Calculated properties

With r2SCAN meta-GGA, we obtain for monoclinic F1 H3 La4 Se2 Te2 in Cm a CBM effective mass of 0.36 m0. Calculations on CuAlSeS in Cc with r2SCAN meta-GGA yield a CBM effective mass of 0.19 m0. With DFT-LDA, we obtain for monoclinic Cs2 Ga1 In1 Se4 in C2 a CBM effective mass of 0.24 m0. With PBEsol+U, we obtain for EuLiSF in P4/nmm a CBM effective mass of 0.55 m0. Calculations on orthorhombic Be2 Cd2 S1 Te3 in Pmm2 with GLLB-SC yield a CBM effective mass of 0.18 m0. Calculations on orthorhombic Bi1 O3 Sb1 in Pna21 with r2SCAN meta-GGA yield a CBM effective mass of 0.54 m0. With r²SCAN+D3(BJ), we obtain for trigonal Ac1 O6 Sc1 W1 in P312 a CBM effective mass of 2.25 m0. With DFT-LDA, we obtain for tetragonal Ca1 Cs2 F2 H2 in I4/mmm a CBM effective mass of 0.57 m0. Calculations on Pb2ZnO3 in Immm with BEEF-vdW yield a CBM effective mass of 0.25 m0. Calculations on rhombohedral Ba3 O1 S3 Se1 Si1 in R3m with DFT (PBEsol) yield a CBM effective mass of 0.69 m0. Calculations on monoclinic La1 Na1 S4 Sr2 in P2/m with r2SCAN meta-GGA yield a CBM effective mass of 0.52 m0. With WC, we obtain for orthorhombic Mg1 O4 Sn1 Zn1 in Imma a CBM effective mass of 0.24 m0. With r2SCAN meta-GGA, we obtain for tetragonal Al1 In1 Te4 Zn1 in I-4 (remark: doubtful) a CBM effective mass of 0.18 m0. Calculations on trigonal Ba1 O6 Ta2 in P-31m with mBJ (remark: doubtful) yield a CBM effective mass of 4.73 m0. Calculations on hexagonal Li1 Nb1 Te2 in P63/mmc with DFT-LDA yield a CBM effective mass of 0.47 m0. With WC, we obtain for monoclinic Cu1 S2 Y1 in P2/m a CBM effective mass of 0.41 m0.